Computed values

We ran HSE06 (partly with r²SCAN force constants) + T-matrix and Boltzmann transport on a Nb-for-Si substitution in 4H-SiC (4H polytype, quasi-cubic (k) Si site, charge +1, no free-carrier scattering, averaged over directions) (remark: the same calculation in r2SCAN missed its lab check on dopants that give free carriers; the defect's scattering is probably a little low; rough, as it's largely extrapolated to long waves; from a small supercell, whose images affect the defect strongly) and found that its lattice thermal conductivity (LTC) with 1 × 10^21 defects/cm^3 at room temperature is 65.1 W/(m K). We ran HSE06 ΔSCF on r²SCAN+rVV10 geometries on a surface Ge atom (bonded to H, Si and Ge, and to Si of the adsorbate; 0.1 Å above the adsorbate-free surface's top heavy atom) beside reacted SiCl2 (inserted into a surface Ge-Si bond) on H-terminated Si0.5Ge0.5(100)-(2×1) (one H per dimer atom) (coverage 0.82 per nm²) (remark: its lab check passed, but had no case like this; one random arrangement of the alloy; a 3p hole stands in for the 3d one; other products may be lower) and found that its Ge 3d5/2 BE (vs. E_vac of the adsorbate-free surface, one-point calibration to experiment) is 33.98 eV and its Ge 3d5/2 core-level shift with respect to the substrate line is 0.30 eV. We ran PBE0-D3(BJ)//ωB97X-D3(BJ) on the gas-phase dissociative electron attachment e⁻ + HfCl3(NHtBu) → HfCl2(NHtBu) + Cl⁻ (remark: not checked against measurements) and found that its thermochemical threshold at 0 K is 1.75 eV. When the gas-phase reaction SiH3Me + HF → SiH2MeF + H2 is calculated with r²SCAN-D4//PBE0-D3(BJ) (remark: not checked against measurements; the barrier from the reactants' complex may be much higher), the single-step enthalpy of the transition state relative to separated reactants at 298 K is 103.4 kJ mol⁻¹. We ran r²SCAN+rVV10 on a surface Mo atom (bonded to 10 Mo, and to C and Co of the adsorbate; level with the adsorbate-free surface's top heavy atom) beside the adsorbed product of the step CoCp(CO)2 → Co(C5H5)(CO)* + CO* on adsorbate-free Mo(110) (coverage 0.89 per nm²) (remark: the product may have lower forms) and found that its minimum Mo–Mo bond length is 2.60 angstrom, its longest Mo-Mo bond distance is 3.28 angstrom, its bond length between surface Mo and adsorbate C is 2.28 angstrom and its bond length between surface Mo and adsorbate Co is 2.43 angstrom. We ran PBEsol + Landauer transport on fcc Rh Σ5 (310)[001] symmetric tilt grain boundary with O segregant (interstitial, 1.09 solute atoms per nm²) (remark: the same calculation in r2SCAN missed its lab check on pure metals' clean boundaries; may not be converged) and found that its ΔRA relative to the clean boundary is -0.005 fΩ m², its AR is 0.538 fΩ m², its mean reflection coefficient for electrons is 55.9 % and its Landauer G/A is 1.038 ×10¹⁵ S/m². We ran LAK + Landauer transport on the D022 Al3Nb(112) / 2.4 O atoms per nm² / D022 Al3Nb(112) junction (listed from the bottom up, close-packed rows parallel, the two leads aligned) (remark: the same calculation in r2SCAN missed its lab check on sharp joins of pure metals; an idealized interface; sensitive to the cell, as the crystal has few channels) and found that its AR is 8.05 fΩ m², its mean reflection coefficient for electrons is 43.4 % and its Landauer G/A is 0.05396 ×10¹⁵ S/m². When the reaction Ti(CH3)(Cp)* → Ti(Cp)* + CH3* on Si-terminated TiSi(210) (axes b < c < a) is calculated with optB88-vdW//rev-vdW-DF2 (remark: the same calculation in rev-vdW-DF2 missed its lab check), the forward barrier E_a,fwd, referenced to the adsorbed reactant is 1.18 eV. We ran scalar-relativistic MP2 on a two-atom system of uncharged K and Ni in free space (lowest electronic state found, classical scattering by the repulsive part of the potential, by centre-of-mass energy) (remark: not checked against measurements; less sure, as one determinant describes the pair poorly; far from CCSD(T), as second order isn't enough) and found that its cross section for momentum transfer at an energy of 100 eV is 3.00 Å², its cross section for momentum transfer at an energy of 300 eV is 1.82 Å², its cross section for momentum transfer at an energy of 1000 eV is 0.988 Å² and its cross section for momentum transfer at an energy of 3000 eV is 0.481 Å². When the reaction Si2* → 2 Si* on Si-terminated Mo3Si(110) is calculated with r²SCAN+rVV10//rev-vdW-DF2 (remark: not checked against measurements), the energy change of the surface reaction, each species adsorbed on its own is 0.06 eV. When the nearest metal to an H on metal at interstitial H (charge -1) in a-InGaZnO4 (low density, 4.75 g/cc) is calculated with LAK ΔSCF on r²SCAN geometries (remark: not checked against measurements; a learned potential made the glass; without the cell's charged background, about 0.2 eV higher per unit of positive charge; most sites include a lasting rearrangement of the glass; most sites probably have a lower form), the Zn 2p XPS binding-energy shift from the element's average in the defect-free film (mean over 7 Zn-occupied sites) is -0.22 eV, the min. ΔBE(Zn 2p) (7 Zn sites, vs. mean Zn BE of the defect-free film) is -0.67 eV and the ΔBE(Zn 2p) relative to the Zn mean in the defect-free film (max of 7 Zn sites) is 0.70 eV. We ran HSE06-D3//r²SCAN+rVV10 on TaCl5 adsorbed on dehydrated a-SiO2 with strained, exposed Si sites and a free OH density of 1.4 nm⁻² (coverage 0.69 per nm², intact) (remark: the same calculation in r2SCAN+rVV10 missed its lab check; one small patch, and a learned potential made the glass; the surface is metastable, as it has a lower form; at best metastable, as a reacted form is lower in r2SCAN+rVV10; a bond of the surface opens) and found that its adsorption energy (negative if bound) is -1.43 eV. When crystalline silicon (Fd-3m) with 7.7×10²⁰ cm⁻³ of tin impurities occupying 1.56% of the lattice sites (periodic array of neutral dopants, at the undoped r2SCAN lattice, no spin-orbit coupling) is calculated with r2SCAN (remark: not checked against measurements), the dopant scattering strength for electrons 0.04 eV from the band edge at scattering vector 0.58 Å⁻¹, as rms matrix element times cell volume is 9 eV Å³. We ran PBEsol on rescaled r²SCAN geometries on a free-standing 1.24 nm thick (110) film of CoSi (P213) (24 atomic layers, both faces Si-terminated and cut 0.58 Å above the next Co/Si layer) (remark: this method missed its lab check on elements' work functions) and found that its Φ is 5.03 eV. When the Si–O bond-breaking reaction of the SiO2 model cluster SiF3-OSi(OH)3 with HF and HCl in water (3 further explicit waters, etchant at 1 mol/L, its parts already together, associative path) is calculated with r²SCAN-D4/SMD//B3LYP-D4 (remark: this method missed its lab check), the relative Gibbs energy of TS4 (Si-O bond breaking, 25 °C, separated reactants set to zero) is 23.3 kJ mol⁻¹ and the Gibbs free energy change from the separated reactants to the product complex at 25 °C is 19.2 kJ mol⁻¹. When a neutral Sn atom on Si's site in (2×1) phase of H-capped Si(001) (2.36 nm² cell) is calculated with r²SCAN+rVV10, the change in the cell's outward dipole (with Sn in the sixth atomic layer, from the slab with Sn in the ninth atomic layer) is 0.00 e Å.